Sr₃Pd [No. 63], neutral missing Pd atom (VPd), supercell size: 24 atoms, chemical potential limit: Pd-rich by PBEsol -> formation enthalpy 1.55 eV
AuAsTe₄ [No. 12], neutral Te self-interstitial (Teᵢ), 36-atom cell, μi = μi(pure element) by PBEsol -> formation enthalpy 2.02 eV
CaSnBr₄ [No. 12], neutral missing Ca atom (VCa), 36-atom cell, μi = μi(pure element) by rVV10 -> formation enthalpy 6.65 eV
Sc₂InF₇ [No. 65], neutral missing F atom (VF) (site 2 of 3), 30-atom cell, μi = μi(pure element) by HSE06 -> formation enthalpy 6.63 eV
CsNa₂H₂F [No. 71], neutral missing Na atom (VNa), 30-atom cell, μi = μi(pure element) by LDA (remark: doubtful: it includes the strain energy of another functional's geometry) -> formation enthalpy 2.21 eV
SrCa₂Mg₉ [No. 166], neutral Sr-on-Mg antisite defect (SrMg) (site 2 of 3), 48-atom cell, μi = μi(pure element) by r2SCAN -> formation enthalpy 0.79 eV
ZrTi₃Fe₄ [No. 123], neutral Ti-on-Zr antisite defect (TiZr), 32-atom cell, μi = μi(pure element) by HSE06 (remark: doubtful: it includes the strain energy of another functional's geometry) -> formation enthalpy -0.67 eV
SrRhF₆ [No. 166], neutral missing F atom (VF), 24-atom cell, μi = μi(pure element) by PBEsol -> formation enthalpy 2.93 eV